According to rev-vdW-DF2, CH3O adsorbed on Mo(110) precovered with 7.1 F per nm² (1.12 nm² cell) has a closest O(ads)–Mo(surf) contact of 2.11 Å, an intramolecular C–H bond length of the adsorbed species of 1.10 Å and an intramolecular C–O bond length of the adsorbed species of 1.45 Å. According to vdW-DF2, EtOH adsorbed on bare β-Mo2N(001) (coverage 0.69 per nm², intact) (remark: the surface is metastable, as it has a lower form) has a shortest bond length between an O atom of the adsorbate and an Mo atom of the surface of 2.32 Å.